Calculations on MoW₃Te₈ [Pmm2] with PBE+D3(BJ) yield an average volume per atom of 24.2 A^3/atom.
Calculations on MoSSe [P-6m2] (biaxially strained by +2% in the (0001) plane) with GFN1-xTB (tight binding) (remark: doubtful: it relaxed to a cell whose proportions differ from the given one's by over 8%) yield an average volume per atom of 19.6 A^3/atom.
Calculations on ZrSi₃O₈ [P2/m] with PET-MAD-S 1.6+D3(BJ) (machine-learned potential) yield a VRH shear modulus G of 176.0 GPa, a VRH Young's modulus of 434.1 GPa, a Poisson's ratio (Voigt–Reuss–Hill average) of 0.233, an isotropic aggregate VP of 10.36 km s⁻¹, a polycrystalline transverse sound velocity of 6.111 km s⁻¹ and a θD from elastic constants of 972.4 K.
Calculations on SnSiO₄ [P2] with DFT (PBE) (remark: doubtful) yield a hole effective mass (harmonic mean over directions) of 5.438 m0.